Calculated properties

DFT-r2SCAN gives a complex of a Hf-on-In substitution and a Mg-on-Zn substitution in monoclinic ZnGaInO₄ (space group P2/m, no. 10) (Ga and Zn ordered in rows, charge +1, on the In site with 6 O at 2.17 to 2.23 Å) (remark: such values missed their lab check) an initial-state O 1s core-level binding energy shift relative to the pristine crystal for an atom 3.5 Å from the defect center of 0.68 eV, an initial-state O 1s core-level binding energy shift relative to the pristine crystal for an atom 3.8 Å from the defect center of 0.23 eV, an initial-state O 1s core-level binding energy shift relative to the pristine crystal for an atom 4.2 Å from the defect center of 0.74 eV, an initial-state O 1s core-level binding energy shift relative to the pristine crystal for an atom 4.3 Å from the defect center of 0.69 eV and an initial-state O 1s core-level binding energy shift relative to the pristine crystal for an atom 5.9 Å from the defect center of 0.54 eV.
r2SCAN+rVV10 predicts that a free-standing (101) film of 6 cation layers cut from tetragonal (P42/nmc) HfO2 (indexed on a 3.6 × 3.6 × 5.2 Å cell, 1×2 cell, bare, doped with 2 Y for Hf and 1 O vacancy per 89 Å² cell, dopants in the middle layers) (remark: not checked against measurements; the doped film is only metastable; the k-mesh can miss a band edge) has an ionization energy (IE) on the side with the higher vacuum energy of 7.06 eV, an IP (surface with the lower vacuum level) of 6.87 eV, an EA (higher-vacuum-level surface) of 2.50 eV, an electron affinity (EA) on the lower-vacuum-level side of 2.31 eV and a calculated band gap (counting any surface states) of 4.56 eV.
HSE06 (relaxed in HSE06) gives V_O in amorphous In-Zn-O (In:Zn = 2:1 at. ratio) (168-atom sample no. 2) (remark: a learned potential made the glass; not checked against measurements; the RPA puts such levels lower in energy) a depth of the thermodynamic transition level ε(+2/0) below the CBM, using the most stable site for each charge of -0.64 eV.
r2SCAN+rVV10 on rev-vdW-DF2 geometries gives an ordered monolayer of the thiol C10H5F17S (R-SH → RS* + H*, R = 1H,1H,2H,2H-perfluorodecyl, H* on a surface anion) on (001) face of bare monoclinic WO₃ (1.84 molecules per nm², 1 per cell) (remark: this kind of calculation missed its lab check; such changes were mostly too negative; protons moved, so the layer isn't quite the equation's product) a Φ_coated − Φ_uncoated (step in E_vac at zero band bending) of -0.51 eV.
r2SCAN+rVV10 predicts that a free-standing (101) film of 5 cation layers cut from tetragonal (P42/nmc) HfO2 (indexed on a 3.6 × 3.6 × 5.2 Å cell, with 1 NH3 taken up on each face per 45 Å² cell) (remark: the same calculation in HSE06 missed its lab check; it may have no barrier to the lower form; sensitive to the arrangement of H; only metastable; the k-mesh can miss a band edge) has an ionisation energy I from bulk Ev (mean of top and bottom faces) of 6.29 eV.
r2SCAN+rVV10 predicts that a short-circuited Rh(001)/PbTiO₃(001)/Rh(001) capacitor with a tetragonal P4mm film (17 cation planes thick, ending in PbO, fcc Rh strained to fit the film, abrupt single-domain model, planes counted from the interface that the polarization points away from) (remark: not checked against measurements) has a local cation–anion polar displacement normal to the interface at cation plane 1 of 0.51 Å, a local cation–anion polar displacement normal to the interface at cation plane 2 of 0.32 Å, a local cation–anion polar displacement normal to the interface at cation plane 3 of 0.47 Å, a local cation–anion polar displacement normal to the interface at cation plane 4 of 0.34 Å, a local cation–anion polar displacement normal to the interface at cation plane 5 of 0.47 Å and a local cation–anion polar displacement normal to the interface at cation plane 6 of 0.34 Å.
DFT-r2SCAN predicts that an O atom (bonded to 3 Ga; 2.38 Å from the defect) at an O vacancy (charge +2; the missing O was bonded to 3 Ga; nearest metals Ga at 2.2 Å, Ga at 2.2 Å, Ga at 2.8 Å, Ga at 3.3 Å and Zn at 3.4 Å) in amorphous Ga-Zn oxide (Ga:Zn = 2:1) (remark: such values missed their lab check; a learned potential made the glass; includes a lasting rearrangement of the glass) has a ¹⁷O quadrupole coupling C_Q (eQV_zz/h) of 5.56 MHz and an EFG tensor asymmetry of 0.26.
BEEF-vdW on rescaled rev-vdW-DF2 geometries predicts that the Si-terminated PtSi(011) surface with one Si atom at 5.1 Å depth replaced by S (axes b < a < c) (remark: the same calculation in rev-vdW-DF2 missed its lab check on pure metals) has a substitution energy ΔE_sub (S reservoir: H₂S gas minus H₂, Si reservoir: solid Si) of 1.85 eV.